Calculated properties

r2SCAN+rVV10 predicts that Pm-3m PrCd(110) on P-3m1 BaMg2P2(0001) has a minimum distance across the interface d_min of 2.89 angstrom and an interface dipole barrier of 0.52 eV. r2SCAN+rVV10 predicts that the cubic Al(100)/cubic C(100) interface has a minimum distance across the interface d_min of 1.96 angstrom. r2SCAN+rVV10 predicts that the cubic NdSb(100)/orthorhombic YBO3(100) interface has a minimum distance across the interface d_min of 2.51 angstrom and an interface dipole barrier of 1.48 eV. r2SCAN+rVV10 predicts that the cubic LaMg3(100)/cubic RuSi(100) interface has a minimum distance across the interface d_min of 2.42 angstrom and an interface dipole barrier of -1.50 eV. r2SCAN+rVV10 predicts that the hexagonal Ti5Si3(10-10)/trigonal CdAs2O6(10-10) interface has a minimum distance across the interface d_min of 1.95 angstrom and an interface dipole barrier of -2.23 eV. r2SCAN+rVV10 gives the cubic PrCd(100)/tetragonal SrTiN2(001) interface a minimum distance across the interface d_min of 2.48 angstrom and an interface dipole barrier of 1.74 eV. r2SCAN+rVV10 gives the cubic Au(110)/orthorhombic Sb2Se3(100) interface a minimum distance across the interface d_min of 2.56 angstrom and an interface dipole barrier of 0.55 eV. r2SCAN+rVV10 gives the cubic Si(100)/cubic Cu3TaS4(100) interface a minimum distance across the interface d_min of 2.22 angstrom. r2SCAN+rVV10 predicts that P63/mcm Zr5Si3(10-10) on F-43m BN(110) has a minimum distance across the interface d_min of 2.14 angstrom and an interface dipole barrier of -1.04 eV. r2SCAN+rVV10 gives R-3m SrCeN2(10-14) on Pnma Sr3GeO(010) a minimum distance across the interface d_min of 2.33 angstrom and an interface dipole barrier of -0.24 eV. r2SCAN+rVV10 predicts that P-3m1 Ta2C(01-11) on R-3m AgScO2(0001) has a minimum distance across the interface d_min of 2.71 angstrom and an interface dipole barrier of 0.67 eV. r2SCAN+rVV10 gives P-6m2 WC(10-10) on Pm-3m TlBr(110) a minimum distance across the interface d_min of 3.26 angstrom and an interface dipole barrier of 0.08 eV. r2SCAN+rVV10 predicts that the cubic Co2MnSi(110)/rhombohedral Ba3V2O8(01-12) interface has a minimum distance across the interface d_min of 1.94 angstrom and an interface dipole barrier of 1.64 eV. r2SCAN+rVV10 predicts that the cubic CoSi(110)/rhombohedral RbErS2(10-14) interface has a minimum distance across the interface d_min of 2.25 angstrom and an interface dipole barrier of 1.87 eV. r2SCAN+rVV10 predicts that the cubic LaRu2(100)/tetragonal Ba2HfS4(001) interface has a minimum distance across the interface d_min of 2.36 angstrom and an interface dipole barrier of 1.21 eV. r2SCAN+rVV10 predicts that Im-3m V(110) on F-43m LiAlGe(110) has a minimum distance across the interface d_min of 2.55 angstrom and an interface dipole barrier of 1.35 eV.